Simulation summary

- NaCdAs (Pnma), holes: HSE06+SOC Seebeck coefficient at 900 K (doping 1e+18 per cm³) -101 μV/K, Seebeck coefficient at 900 K (doping 1e+19 per cm³) 69 μV/K, Seebeck coefficient at 900 K (doping 1e+20 per cm³) 245 μV/K, Seebeck coefficient at 900 K (doping 1e+21 per cm³) 108 μV/K
- Cu3TaTe3Se (R3m), electrons: r²SCAN+SOC (remark: The undoped crystal's own electrons and holes change the coefficient by 10 μV/K or more up to 10¹⁸ per cm³ at 900 K, and the second set's often at heavier doping and lower temperature too. Those values hang on the gap, and on giving electrons and holes the same relaxation time. r2SCAN usually makes a gap too narrow. HSE06 gives these bands a gap of 1.60 eV) Seebeck coefficient at 900 K (doping 1e+18 per cm³) -690 μV/K, Seebeck coefficient at 900 K (doping 1e+19 per cm³) -538 μV/K, Seebeck coefficient at 900 K (doping 1e+20 per cm³) -340 μV/K, Seebeck coefficient at 900 K (doping 1e+21 per cm³) -147 μV/K
- antifluorite Mg$_{2}$Sn (No. 225), free carriers (electrons): r²SCAN+SOC (remark: The undoped crystal's own electrons and holes change the coefficient by 10 μV/K or more up to 10¹⁹ per cm³ at 300 K, up to 10²⁰ at 600 K and up to 10²⁰ at 900 K, and the second set's often at heavier doping and lower temperature too. Those values hang on the gap, and on giving electrons and holes the same relaxation time. r2SCAN usually makes a gap too narrow. HSE06 gives these bands a gap of 0.03 eV) Seebeck coefficient at 900 K (doping 1e+18 per cm³) -58 μV/K, Seebeck coefficient at 900 K (doping 1e+19 per cm³) -75 μV/K, Seebeck coefficient at 900 K (doping 1e+20 per cm³) -175 μV/K, Seebeck coefficient at 900 K (doping 1e+21 per cm³) -114 μV/K
- TiNb$_{3}$O$_{6}$ (No. 148), free carriers (electrons): r²SCAN+U+SOC (remark: The undoped crystal's own electrons and holes change the coefficient by 10 μV/K or more up to 10¹⁸ per cm³ at 600 K and up to 10²⁰ at 900 K, and the second set's often at heavier doping and lower temperature too. Those values, of which some even have their sign reversed, hang on the gap, and on giving electrons and holes the same relaxation time. HSE06 gives these bands a gap of 1.36 eV) Seebeck coefficient at 900 K (doping 1e+18 per cm³) 79 μV/K, Seebeck coefficient at 900 K (doping 1e+19 per cm³) -101 μV/K, Seebeck coefficient at 900 K (doping 1e+20 per cm³) -361 μV/K, Seebeck coefficient at 900 K (doping 1e+21 per cm³) -178 μV/K
- Sb$_{2}$S$_{3}$ (No. 166), holes in the valence band: r²SCAN+SOC (remark: The undoped crystal's own electrons and holes change the coefficient by 10 μV/K or more up to 10¹⁸ per cm³ at 600 K and up to 10¹⁹ at 900 K, and the second set's often at heavier doping and lower temperature too. Those values hang on the gap, and on giving electrons and holes the same relaxation time. r2SCAN usually makes a gap too narrow. HSE06 gives these bands a gap of 0.70 eV) Seebeck coefficient at 900 K (doping 1e+18 per cm³) 9 μV/K, Seebeck coefficient at 900 K (doping 1e+19 per cm³) 322 μV/K, Seebeck coefficient at 900 K (doping 1e+20 per cm³) 338 μV/K, Seebeck coefficient at 900 K (doping 1e+21 per cm³) 161 μV/K
- Sr$_{2}$ZnBiP (No. 11), holes in the valence band: r²SCAN+SOC (remark: The undoped crystal's own electrons and holes change the coefficient by 10 μV/K or more up to 10¹⁸ per cm³ at 600 K and up to 10¹⁹ at 900 K, and the second set's often at heavier doping and lower temperature too. Those values hang on the gap, and on giving electrons and holes the same relaxation time. r2SCAN usually makes a gap too narrow. HSE06 gives these bands a gap of 0.68 eV) Seebeck coefficient at 900 K (doping 1e+18 per cm³) 181 μV/K, Seebeck coefficient at 900 K (doping 1e+19 per cm³) 241 μV/K, Seebeck coefficient at 900 K (doping 1e+20 per cm³) 131 μV/K
- Sr$_{3}$B$_{6}$O$_{11}$F$_{2}$ (No. 4), free carriers (electrons): HSE06+SOC Seebeck coefficient at 900 K (doping 1e+18 per cm³) -571 μV/K, Seebeck coefficient at 900 K (doping 1e+19 per cm³) -374 μV/K, Seebeck coefficient at 900 K (doping 1e+20 per cm³) -187 μV/K
- C$_{2}$H$_{3}$KN$_{8}$O$_{2}$ (No. 2), holes in the valence band: r²SCAN+SOC (remark: The holes are so heavy that they may hop rather than move in bands, which the calculation assumes) Seebeck coefficient at 900 K (doping 1e+18 per cm³) 766 μV/K, Seebeck coefficient at 900 K (doping 1e+19 per cm³) 568 μV/K, Seebeck coefficient at 900 K (doping 1e+20 per cm³) 369 μV/K, Seebeck coefficient at 900 K (doping 1e+21 per cm³) 166 μV/K